First-principles data

formula & space group & system & functional & remark & result \\
\hline
clean TiN (100) facet & - & reaction [C4H9S]* + MoCp2H2 → H* + [C4H9S]MoH(C5H5)2 (MoCp2H2 = bis(cyclopentadienyl)dihydridomolybdenum) at a full inhibitor layer of butanethiol (bound by BuSH → C4H9S* + ½ H2; 5.6 per nm²), less one molecule per cell,, cell footprint 1.78 nm², gas pressure set to 10 Pa & transition-state theory on optB88-vdW//r2SCAN+rVV10 & not checked against measurements; a higher saddle may lie on the way; from a constrained structure, not a true saddle; other bonds change too; the reference layer relaxed to a lower form; with estimated vibrations & log₁₀ of the net reaction rate per surface site (s⁻¹) at 150 °C, side reactions ignored -26.4; log₁₀ of the net reaction rate per surface site (s⁻¹) at 250 °C, side reactions ignored -21.5; log₁₀ of the net reaction rate per surface site (s⁻¹) at 350 °C, side reactions ignored -18.2 \\
a 4-layer stack of MoS2 in AbA BcB CaC BcB stacking & - & sites lettered from the bottom, anions in capitals & rev-vdW-DF2 & not checked against measurements & lattice constant (fixed at the monolayer value) 3.163 Å; binding energy per interface between layers 22.66 meV/Å^2; change in electrostatic potential from the bottom vacuum to the top vacuum -63.1 mV; 2D sheet polarization normal to the plane (positive toward the top) -0.559 pC/m \\
beta-Ga2O3 & C2/m & As on O's site, charge 0, spin 1/2, on the O site with 3 Ga at a mean 1.91 Å, about Cs symmetry, nucleus: As with 3 Ga at 2.26 to 2.34 Å, part of the defect and with the most spin & DFT-HSE06 & this charge is never the stable one & arsenic-75 quadrupolar coupling constant CQ 259 MHz; electric field gradient asymmetry parameter 0.08; atomic spin population (Voronoi partitioning) 0.604 electrons; PAW-sphere s spin population of the atom 0.018 electrons; p contribution to the site's PAW-sphere spin magnetisation 0.339 electrons \\
H-transfer step from adsorbed CH₂C(O)CHCHCH to the Mo(110) surface, CH₂C(O)CHCHCH* → CH₂C(O)CHCCH* + H* & - & - & optB88-vdW//rev-vdW-DF2 & the same calculation in rev-vdW-DF2 missed its lab check & activation energy from the adsorbed reactant 0.64 eV \\
AlAs & F-43m & Sc on Al's site at the antiphase boundary on (110), after sliding sideways from the ideal structure, charge 0 & DFT-r2SCAN & - & shortest interatomic distance from Sc at the site adjacent to the fault plane (closest site) 2.586 Å; nearest-neighbor distance of Sc far from the fault 2.593 Å; relaxation volume Ω_rel in the bulk-like region distant from the fault 10.7 Å³ \\
wurtzite GaN & - & Pt_Ga center, total magnetic moment 1 μB for q = +2 and 2 μB for q = +1 & DD-r2SCAN & such values missed their lab check & reorganisation energy λ for q = +2, starting at the q = +1 equilibrium geometry 0.50 eV; Huang-Rhys parameter for charge state +2, from the relaxed geometry of charge state +1 14; energy of the effective phonon mode at charge +2, 1D configuration coordinate for the +2/+1 transition 28 meV; reorganisation energy λ for q = +1, starting at the q = +2 equilibrium geometry 0.56 eV; Huang-Rhys parameter for charge state +1, from the relaxed geometry of charge state +2 16; energy of the effective phonon mode at charge +1, 1D configuration coordinate for the +2/+1 transition 30 meV \\
wurtzite AlN & #186 & Pb_Al center, defect charge of -1 & r2SCAN + T-matrix & not checked against measurements; the defect's scattering is probably a little low; a weak resonance can come from the cell's size & ν_res for phonon scattering 2.3 THz \\
gaseous CH2CN & - & name: cyanomethyl radical & B2GP-PLYP-D3(BJ)//ωB97X-D3(BJ) & not checked against measurements & vertical ionisation energy (VIE) 10.19 eV; E(neutral) − E(anion) with both at the neutral equilibrium geometry 1.48 eV; anion vertical detachment energy 1.61 eV \\